Within HSE06, Sr on the Ga site (SrGa) in β-gallium oxide (charge +2, spin 3/2, on the Ga site with 6 O at a mean 2.00 Å, about Cs symmetry, nucleus: Ga with 4 O at 1.81 to 1.88 Å, 1.88 Å from the atom with the most spin, mean of 2 alike) (remark: a lower, rearranged state exists; a state with opposed spins is lower; the ground state is unsure) is found to have a ⁶⁹Ga quadrupolar coupling constant C_Q of 22.7 MHz, a quadrupole asymmetry parameter of 0.80, a Voronoi atomic spin population ρ of -0.004 electrons, a l = 0 projected spin population in the atom's PAW sphere of -0.003 electrons, a p-orbital spin population in the atom's PAW sphere of -0.006 electrons and a N_d↑ − N_d↓ in the atom's PAW sphere of 0.004 electrons.
Mn on Ga's site next to interstitial N in wurtzite GaN in P63mc (charge +1, spin 2, about Cs symmetry, nucleus: Ga with 4 N at 1.93 to 1.96 Å, 3.22 Å from the atom with the most spin, mean of 2 alike) was studied in DD-PBE0 on HSE06 geometries (remark: a state with opposed spins is lower; not HSE06's ground state), where its ⁶⁹Ga quadrupolar coupling constant C_Q equals -6.41 MHz and its Voronoi atomic spin population ρ equals 0.009 electrons.